Calculated properties

Calculations on the gas-phase oxidative addition Pt(CH3)2 + SiHCl3 → PtH(SiCl3)(CH3)2 with r²SCAN-D4//ωB97X-D3(BJ) (remark: the same calculation in ωB97M-V missed its lab check on transition metals' reaction enthalpies; a species has a lower, rearranged form; the bond is only partly broken in the product) yield a reaction enthalpy at 298 K of -110.5 kJ/mol.

Calculations on the homogeneous gas reaction in which WBr₅ and TiCl₄ swap ligands to yield WBr₄Cl and TiBrCl₃ with CCSD(T)//ωB97X-D3(BJ) (remark: not checked against measurements; strong spin-orbit coupling is left out) yield a reaction enthalpy at 298 K of 0.7 kJ/mol.

Calculations on Pt(CH₃)₂(CO)₂ + HCOOH → Pt(HCOO)(CH₃)(CO)₂ + CH₄ (gas-phase protonolysis) with CCSD(T)//ωB97X-D3(BJ) (remark: the same calculation in ωB97M-V missed its lab check on transition metals' reaction enthalpies) yield a reaction enthalpy at 298 K of -59.9 kJ/mol.

With ωB97M-V//ωB97X-D3(BJ), we obtain for the homogeneous gas reaction in which Sn(CH₃)₄ and GeH₄ swap ligands to yield SnH(CH₃)₃ and GeH₃CH₃ (remark: not checked against measurements) a reaction enthalpy at 298 K of -2.5 kJ/mol, a Gibbs energy of reaction at 100 °C and 1 bar of -10.3 kJ/mol, a Gibbs energy of reaction at 200 °C and 1 bar of -12.8 kJ/mol, a Gibbs energy of reaction at 300 °C and 1 bar of -15.3 kJ/mol and a Gibbs energy of reaction at 400 °C and 1 bar of -17.8 kJ/mol.

With PW6B95-D3(BJ)//ωB97X-D3(BJ), we obtain for the vapor-phase reaction of Mo(CH₂CHCH₂)₄ with SiH₃N(CH₃)₂ to form Mo(CH₂CHCH₂)₃(N(CH₃)₂) and SiH₃CH₂CHCH₂ (remark: not checked against measurements) a reaction enthalpy at 298 K of 85.6 kJ/mol.

Calculations on the gas-phase protolysis Rh(hfac)(CO)2 + (CH3)3CNH2 → Rh((CH3)3CNH)(CO)2 + Hhfac (Hhfac: hexafluoroacetylacetone (enol), hfac: hexafluoroacetylacetonate) with PBE0-D3(BJ)//ωB97X-D3(BJ) (remark: the same calculation in ωB97M-V missed its lab check on transition metals' reaction enthalpies) yield a reaction enthalpy at 298 K of 143.1 kJ/mol.

With PW6B95-D3(BJ)//ωB97X-D3(BJ), we obtain for the gas-phase oxidative addition Mo(EtCp)2 + Si2H6 → Mo(EtCp)2(SiH3)2 (remark: the same calculation in ωB97M-V missed its lab check on transition metals' reaction enthalpies) a reaction enthalpy at 298 K of -197.7 kJ/mol.

Calculations on the gas-phase conversion of SiF₄ to SiCl₃SiF₃ via silylation by Si₂Cl₆ with release of SiCl₃F with PBE0-D3(BJ)//ωB97X-D3(BJ) (remark: not checked against measurements) yield a reaction enthalpy at 298 K of 25.6 kJ/mol.

Calculations on HfF₄ + HBr → HfBrF₃ + HF (gas-phase protonolysis) with PBE0-D3(BJ)//ωB97X-D3(BJ) (remark: the same calculation in ωB97M-V missed its lab check on transition metals' reaction enthalpies) yield a reaction enthalpy at 298 K of 19.2 kJ/mol.

With ωB97M-V//ωB97X-D3(BJ), we obtain for Mo(OH)F₅ + H₂O → Mo(OH)₂F₄ + HF (gas-phase protonolysis) (remark: this method missed its lab check on transition metals' reaction enthalpies) a reaction enthalpy at 298 K of 10.1 kJ/mol, a Gibbs energy of reaction at 100 °C and 1 bar of 17.1 kJ/mol, a Gibbs energy of reaction at 200 °C and 1 bar of 18.6 kJ/mol, a Gibbs energy of reaction at 300 °C and 1 bar of 20.0 kJ/mol and a Gibbs energy of reaction at 400 °C and 1 bar of 21.3 kJ/mol.

With ωB97M-V//ωB97X-D3(BJ), we obtain for the gas-phase protolysis TaH3Cp2 + HCOOH → TaH3(HCOO)Cp + CpH (remark: this method missed its lab check on transition metals' reaction enthalpies) a reaction enthalpy at 298 K of 78.6 kJ/mol, a Gibbs energy of reaction at 100 °C and 1 bar of 66.3 kJ/mol, a Gibbs energy of reaction at 200 °C and 1 bar of 63.2 kJ/mol, a Gibbs energy of reaction at 300 °C and 1 bar of 60.0 kJ/mol and a Gibbs energy of reaction at 400 °C and 1 bar of 56.8 kJ/mol.

With CCSD(T)//ωB97X-D3(BJ), we obtain for the gas-phase protolysis Pt(CH2CHCH2)2 + HBr → Pt(CH2CHCH2)Br + CH3CHCH2 (remark: the same calculation in ωB97M-V missed its lab check on transition metals' reaction enthalpies) a reaction enthalpy at 298 K of -38.6 kJ/mol.

With PBE0-D3(BJ)//ωB97X-D3(BJ), we obtain for the gas-phase reaction MoO2(acac)2 + SiH3NHSiH3 → MoO2(N(SiH3)2)(acac) + Hacac (second reactant: a molecular model of an imide bridge; surface modeled: silicon nitride; Hacac: acetylacetone (enol), acac: acetylacetonate) (remark: not checked against measurements) a reaction enthalpy at 298 K of 37.4 kJ/mol.

With CCSD(T)//PBE0-D3(BJ), we obtain for the gas-phase reaction NiCl2 + H2 → NiHCl + HCl (remark: not checked against measurements; the program warned about an electronic state; a large T1 diagnostic) a reaction enthalpy at 298 K of 138.3 kJ/mol.

With ωB97M-V//ωB97X-D3(BJ), we obtain for the bimolecular oxidative-addition reaction between Rh(CH₂CHCH₂)(CO)₂(g) and HBr(g) producing RhH(CH₂CHCH₂)Br(CO)₂(g) (remark: this method missed its lab check on transition metals' reaction enthalpies; the path may end in a higher isomer of the product) a reaction enthalpy at 298 K of -50.8 kJ/mol, a Gibbs energy of reaction at 100 °C and 1 bar of 7.6 kJ/mol, a Gibbs energy of reaction at 200 °C and 1 bar of 23.4 kJ/mol, a Gibbs energy of reaction at 300 °C and 1 bar of 39.2 kJ/mol and a Gibbs energy of reaction at 400 °C and 1 bar of 55.0 kJ/mol.

Calculations on the gas-phase abstraction Ru(CH2CHCH2)2(cod) + CH3 → Ru(cyclo[CH2CH2CHCHCH2CHCHCH])(CH2CHCH2)2 + CH4 (cod: 1,5-cyclooctadiene) with PW6B95-D3(BJ)//ωB97X-D3(BJ) (remark: the same calculation in ωB97M-V missed its lab check on transition metals' reaction enthalpies) yield a reaction enthalpy at 298 K of -46.3 kJ/mol.

Calculations on the insertion TiBr₄(g) + GeH₂(g) → Ti(GeH₂Br)Br₃(g) with CCSD(T)//ωB97X-D3(BJ) (remark: the same calculation in ωB97M-V missed its lab check on transition metals' reaction enthalpies; the bond is only partly broken in the product) yield a reaction enthalpy at 298 K of -106.8 kJ/mol.

Calculations on the addition OsO₄(g) + HBr(g) → OsO₃(OH)Br(g) with ωB97M-V//ωB97X-D3(BJ) (remark: not checked against measurements) yield a reaction enthalpy at 298 K of 51.8 kJ/mol, a Gibbs energy of reaction at 100 °C and 1 bar of 98.9 kJ/mol, a Gibbs energy of reaction at 200 °C and 1 bar of 111.7 kJ/mol, a Gibbs energy of reaction at 300 °C and 1 bar of 124.5 kJ/mol and a Gibbs energy of reaction at 400 °C and 1 bar of 137.2 kJ/mol.

Calculations on the gas-phase protolysis Ru(CH2CHCH2)2(cod) + HCOOH → Ru(CH2CHCH2)(HCOO)(cod) + CH3CHCH2 (cod: 1,5-cyclooctadiene) with ωB97M-V//ωB97X-D3(BJ) (remark: this method missed its lab check on transition metals' reaction enthalpies) yield a reaction enthalpy at 298 K of -30.2 kJ/mol, a Gibbs energy of reaction at 100 °C and 1 bar of -40.8 kJ/mol, a Gibbs energy of reaction at 200 °C and 1 bar of -43.4 kJ/mol, a Gibbs energy of reaction at 300 °C and 1 bar of -45.9 kJ/mol and a Gibbs energy of reaction at 400 °C and 1 bar of -48.4 kJ/mol.

Calculations on the bimolecular oxidative-addition reaction between RhH(CO)₃(g) and HF(g) producing RhH₂F(CO)₃(g) with PW6B95-D3(BJ)//ωB97X-D3(BJ) (remark: the same calculation in ωB97M-V missed its lab check on transition metals' reaction enthalpies) yield a reaction enthalpy at 298 K of 63.0 kJ/mol.

With PW6B95-D3(BJ)//ωB97X-D3(BJ), we obtain for the abstraction reaction Ga(CH₃)₃ + Br → Ga(CH₂)(CH₃)₂ + HBr in the gas phase a reaction enthalpy at 298 K of 52.1 kJ/mol.

Calculations on the gas-phase protolysis SiBr4 + CH3CH(CH3)OH → SiBr3OCH(CH3)2 + HBr with PBE0-D3(BJ)//ωB97X-D3(BJ) yield a reaction enthalpy at 298 K of -31.7 kJ/mol.

With ωB97M-V//ωB97X-D3(BJ), we obtain for the gas-phase conversion of GaF₃ to Ga(SiCl₃)F₂ via silylation by SiHCl₃ with release of HF (remark: not checked against measurements) a reaction enthalpy at 298 K of 47.8 kJ/mol, a Gibbs energy of reaction at 100 °C and 1 bar of 51.6 kJ/mol, a Gibbs energy of reaction at 200 °C and 1 bar of 53.5 kJ/mol, a Gibbs energy of reaction at 300 °C and 1 bar of 55.4 kJ/mol and a Gibbs energy of reaction at 400 °C and 1 bar of 57.3 kJ/mol.

With PW6B95-D3(BJ)//ωB97X-D3(BJ), we obtain for the gas-phase ligand exchange RuCl4 + AlH(CH3)2 → RuHCl3 + Al(CH3)2Cl (remark: not checked against measurements; a ground state's spin is unsure) a reaction enthalpy at 298 K of -149.1 kJ/mol.